r2SCAN+rVV10 predicts that Cl8 Ir1 Pt1 in #21 (spin-restricted) has an E_f of -0.64 eV/atom. r²SCAN predicts that Ge2 Ni5 Zn3 in #166 has an E_f of -0.23 eV/atom. r²SCAN predicts that Cd1 F7 Ta1 in #74 has an E_f of -3.13 eV/atom. r2SCAN+rVV10 predicts that barium cyanamide in #205 has an E_f of -0.97 eV/atom. Experimentally, BaCN2 (phase not stated) has a formation enthalpy of -63.6 kcal/mol (298 K).